VSb3S6 [P2_1/m, monoclinic]
functional: r²SCAN+rVV10
density ρ: 4.34 g/cm3
energy above the lowest-energy combination of other phases: 27 meV per atom
cohesive energy: 3.71 eV atom⁻¹

AlNi4As3 [P-6m2, hexagonal]
functional: DFT (r2SCAN)
density ρ: 7.25 g/cm3
energy above the lowest-energy combination of other phases: 68 meV per atom
cohesive energy: 4.18 eV atom⁻¹
DOS at EF: 0.60 per eV per atom

Ni2SbTe [P-6m2, hexagonal]
functional: DFT (r2SCAN)
density ρ: 8.60 g/cm3
energy above the lowest-energy combination of other phases: 42 meV per atom
cohesive energy: 3.73 eV atom⁻¹
DOS at EF: 0.59 per eV per atom

VNbSrO6 [P2_1/c, monoclinic]
functional: DFT (r2SCAN)
density ρ: 3.59 g/cm3
energy above the lowest-energy combination of other phases: 50 meV per atom
cohesive energy: 6.26 eV atom⁻¹

RuNiSr4O8 [Cmmm, orthorhombic]
functional: DFT (r2SCAN)
density ρ: 5.66 g/cm3
energy above the lowest-energy combination of other phases: 0 meV per atom
cohesive energy: 5.27 eV atom⁻¹
DOS at EF: 0.04 per eV per atom

MnHf [Pm-3m, cubic]
functional: DFT (r2SCAN)
density ρ: 10.86 g/cm3
cohesive energy: 4.80 eV atom⁻¹
DOS at EF: 1.649 per eV per atom

Y2Cu2O5 [Pnma]
functional: r²SCAN+U
density ρ: 5.16 g/cm3

Al2Mn3 [R3, rhombohedral]
functional: DFT (r2SCAN)
density ρ: 4.99 g/cm3
energy above the lowest-energy combination of other phases: 117 meV per atom
cohesive energy: 3.52 eV atom⁻¹
DOS at EF: 0.53 per eV per atom

Zn2OTe [P1]
functional: r²SCAN+rVV10
density ρ: 5.72 g/cm3
energy above the lowest-energy combination of other phases: 52 meV per atom
cohesive energy: 3.23 eV atom⁻¹

Ti4O5 [I4/m, tetragonal]
functional: r²SCAN+U
density ρ: 4.74 g/cm3
energy above the lowest-energy combination of other phases: 10 meV per atom

CuHf2Si3 [Amm2, orthorhombic]
functional: DFT (r2SCAN)
density ρ: 8.73 g/cm3
energy above the lowest-energy combination of other phases: 234 meV per atom
cohesive energy: 5.48 eV atom⁻¹
DOS at EF: 0.50 per eV per atom

TiNb4S8 [P63/mmc]
functional: DFT (r2SCAN)
density ρ: 4.71 g/cm3
energy above the lowest-energy combination of other phases: -20 meV per atom
cohesive energy: 5.58 eV atom⁻¹
DOS at EF: 0.22 per eV per atom

La2SiN2S2 [P-1, triclinic]
functional: r²SCAN+rVV10
density ρ: 4.46 g/cm3
energy above the lowest-energy combination of other phases: 50 meV per atom
cohesive energy: 6.15 eV atom⁻¹

CoCr2VAs3 [P2_1/m, monoclinic]
functional: r²SCAN+rVV10
density ρ: 6.99 g/cm3
energy above the lowest-energy combination of other phases: 44 meV per atom
cohesive energy: 4.19 eV atom⁻¹
DOS at EF: 0.29 per eV per atom

Nb3C [I4/mmm, tetragonal]
functional: DFT (r2SCAN)
density ρ: 7.88 g/cm3
energy above the lowest-energy combination of other phases: 193 meV per atom
cohesive energy: 6.98 eV atom⁻¹
DOS at EF: 0.75 per eV per atom

Zn2O [P-4m2, tetragonal]
functional: DFT (r2SCAN)
density ρ: 6.40 g/cm3
energy above the lowest-energy combination of other phases: 38 meV per atom
cohesive energy: 2.98 eV atom⁻¹
DOS at EF: 0.08 per eV per atom